[GW (G0W0 from HSE06)] Rb2Na2HgAs2 (R-3m), on the lattice of K2Na2HgAs2: calculated smallest direct gap = 1.925 eV
[SevenNet-0 (machine-learned potential)] IrPdO4 (Cmmm), +0.75% biaxial strain in the (001) plane: energy relative to the unstrained cell = 0.713 meV/atom, mean in-plane stress, positive in tension = 1.379 GPa
[r2SCAN] Sr2Pt2Sn (Immm): lattice constant a = 4.516 Å, lattice constant b = 5.855 Å, lattice constant c = 9.494 Å, density = 9.049 g/cm³, mean distance to the nearest neighbour = 2.941 Å
[HSE06] ordered K0.25Rb0.75SrBi (I4mm), +1.2% biaxial strain in the (001) plane (remark: without LO-TO splitting): highest zone-center phonon = 142 cm⁻¹